DFT results

* HfSSe, 2D sheet, two layers, turned 180°, Se over Hf: r2SCAN+D3(BJ) bilayer E_bind per unit area 0.297 J/m2
* GeP, sheet, two layers, turned 180°, P over Ge: r2SCAN+D3(BJ) bilayer E_bind per unit area 0.304 J/m2
* LaFI2, 2D sheet, two layers, turned 180°, I over F: PET-MAD-S 1.6+D3(BJ) (machine-learned potential) bilayer E_bind per unit area 0.232 J/m2
* SrH2S2, 2D sheet, two layers, turned 180°, H over S: PET-OMAD-S+D3(BJ) (machine-learned potential) bilayer E_bind per unit area 0.334 J/m2
* PbAt2, 2D sheet, two layers, turned 180°, At over At: r2SCAN+rVV10 bilayer E_bind per unit area 0.120 J/m2
* SiS2, sheet, two layers, turned 180°, S over S: r2SCAN+D4 bilayer E_bind per unit area 0.155 J/m2
* Sb2S2Te, sheet, two layers, parallel, S over Te: PET-OMAD-S+D3(BJ) (machine-learned potential) bilayer E_bind per unit area 0.620 J/m2
* GaAlSeS, 2D sheet, two layers, parallel, Se over S: PBEsol+D3(BJ) bilayer E_bind per unit area 0.298 J/m2
* Mg2Ga2S5, 2D sheet, two layers, turned 180°, S over S: r2SCAN+D3(BJ) bilayer E_bind per unit area 0.171 J/m2
* Ge2SeTe, 2D sheet, two layers, turned 180°, Se over Te: LDA bilayer E_bind per unit area 0.360 J/m2
* Ga2TeSe, 2D sheet, two layers, turned 180°, Se over Ga: r2SCAN+D3(BJ) bilayer E_bind per unit area 0.249 J/m2
* BSe, 2D sheet, two layers, parallel, Se over B: r2SCAN+D3(BJ) bilayer E_bind per unit area 0.283 J/m2
* In2O, sheet, two layers, parallel, In over a deeper In: r2SCAN+D3(BJ) (remark: doubtful) bilayer E_bind per unit area 0.351 J/m2
* CaTlSCl, 2D sheet, two layers, parallel, Tl over Ca: rev-vdW-DF2 bilayer E_bind per unit area 0.172 J/m2
* In2SeS, 2D sheet, two layers, parallel, S over Se: rev-vdW-DF2 bilayer E_bind per unit area 0.152 J/m2